Computed values

Calculations on tetragonal Cr$_2$V$_5$Ta (I4/mmm) with AM05 (remark: doubtful: it includes the strain energy of another functional's geometry) yield an energy of mixing from V3Cr and Ta3Cr in the P4/mmm structure of 32.71 meV/atom.
Calculations on the trigonal BiHgRbBr$_6$ (11-20) surface (P312) (d$_{slab}$ = 3.7 Å) with HSE06 yield a calculated smallest direct gap of 3.776 eV.
With MACE-MPA-0 (machine-learned potential), we obtain for triclinic SnZnPb$_2$Se$_2$Te$_2$ (P-1) (remark: doubtful: the cell and its end members may not have kept one structure) an energy of mixing from PbSnSeTe and PbZnSeTe in the P2/m structure of 19.62 meV/atom.
With PBEsol, we obtain for a neutral O vacancy defect (site 3 of 3) in triclinic TaZrSr$_2$O$_6$ (P-1) (calculated in a cell of 30 atoms) a density of states within about 0.4 eV of the Fermi level of 0.281 states/eV per atom.
Calculations on Hf2MoFe3 (R-3m) with r2SCAN (remark: not the ground state) yield a lattice constant a of 5.048 Å and a lattice constant c of 12.55 Å.
Calculations on the (11-20) surface of MgLaPt2Al2 (P-3m1) (8.8 Å film) with r2SCAN yield a mean distance to the nearest neighbour of 2.635 Å, a distance between the film's outermost nuclei of 6.745 Å and a shortest distance between two atoms of 2.416 Å.
Calculations on orthorhombic Ga$_{10}$FeLa$_2$ (Fmmm) with PBEsol+DMFT (remark: not the ground state) yield a largest lasting moment of a d shell in the paramagnet of 1.041 μB and a largest instantaneous moment of a d shell of 1.869 μB.
Calculations on the rhombohedral La$_2$Ca$_3$ (11-20) surface (R-3m) (d$_{slab}$ = 7.5 Å) with r2SCAN+SOC yield a density of states within about 0.2 eV of the Fermi level of 1.306 states/eV per atom.
Calculations on monoclinic In$_4$AlAs$_4$Bi (Cm) with B1WC (remark: doubtful) yield a calculated band gap of 0.48 eV.
Calculations on Mg9In2Al (P4/mmm) with r2SCAN yield a lattice constant a of 4.423 Å and a lattice constant c of 13.35 Å.
With rev-vdW-DF2, we obtain for the rhombohedral AlZnAg$_2$Y$_4$ (10-10) surface (R-3m) (d$_{slab}$ = 5.8 Å) a density of states within about 0.2 eV of the Fermi level of 0.951 states/eV per atom.
With BEEF-vdW, we obtain for monoclinic Re$_2$Mo$_3$S$_{10}$ (Cm) a density of states within about 0.4 eV of the Fermi level of 0.388 states/eV per atom.